DFT results

Mo(C6H6)2 on bare alpha-MoO3(010), coverage 0.77 per nm², reacted: split into MoC6H6 (on O) and C6H6 (unbound), 6 Mo-C bonds opened | RPBE-D3//r2SCAN+rVV10 (remark: not checked against measurements; electrons probably enter the slab's conduction band, so it's sensitive to the cell and method; other products may be lower) | E_ads for reactive adsorption from the gas phase (negative if exothermic): -2.17 eV
adsorbed CO on β-Si3N4(0001) with surface densities of 6.0 nm⁻² NH2 and 6.0 nm⁻² NH, coverage 0.67 per nm², reacted: CH2NO (with NH2 from the surface, on Si) | RPBE-D3//r2SCAN+rVV10 (remark: not checked against measurements; other products may be lower) | E_ads for reactive adsorption from the gas phase (negative if exothermic): -0.20 eV
AlMe3 adsorbed on α-quartz SiO2(0001) with 9.7 F per nm², coverage 0.70 per nm², reacted: split into AlC2H6F (with F from the surface, on F) and CH3 (on Si), 1 Al-C bond opened | HSE06-D3//r2SCAN+rVV10 (remark: not checked against measurements; counts from the monomer, though the vapour can be largely dimers; other products may be lower) | E_ads for reactive adsorption from the gas phase (negative if exothermic): -1.34 eV
AlHMe2 adsorbed on bare W(110), coverage 0.88 per nm², reacted: split into AlCH4 (on W) and CH3 (on W), 1 Al-C bond opened | vdW-DF2 (remark: the same calculation in r2SCAN+rVV10 missed its lab check; counts from the monomer, though the vapour can be largely dimers; other products may be lower) | E_ads for reactive adsorption from the gas phase (negative if exothermic): -2.08 eV
AlMe2Cl adsorbed on hydroxylated wurtzite ZnO(0001), with 5.6 bridging OH per nm², coverage 0.92 per nm², reacted: split into AlC2H6 (on O) and Cl (on Zn), 1 Al-Cl bond opened | HSE06-D3//r2SCAN+rVV10 (remark: not checked against measurements; the slab has an unscreened polarization field; counts from the monomer, though the vapour can be largely dimers; other products may be lower) | E_ads for reactive adsorption from the gas phase (negative if exothermic): -4.15 eV
SiCl4 on the bare GaP(110) surface, coverage 0.80 per nm², reacted: split into SiCl3 (on P) and Cl (on Ga), 1 Si-Cl bond opened | RPBE-D3//r2SCAN+rVV10 (remark: the same calculation in r2SCAN+rVV10 missed its lab check; other products may be lower) | E_ads for reactive adsorption from the gas phase (negative if exothermic): -1.29 eV
H2S on the bare Y2O3(111) surface, bixbyite structure, coverage 0.52 per nm², reacted: split into SH (on Y) and H (on O), 1 S-H bond opened | r2SCAN+rVV10 (remark: not checked against measurements; other products may be lower) | E_ads for reactive adsorption from the gas phase (negative if exothermic): -2.72 eV
Ga(NMe2)3 adsorbed on bare β-Ga2O3(010), coverage 0.73 per nm², reacted: split into GaC4H12N2 (on Ga and O) and C2H6N (on Ga), 1 Ga-N bond opened | r2SCAN+rVV10 (remark: not checked against measurements; counts from the monomer, though the vapour can be largely dimers; the surface is metastable, as it has a lower form; other products may be lower) | E_ads for reactive adsorption from the gas phase (negative if exothermic): -5.16 eV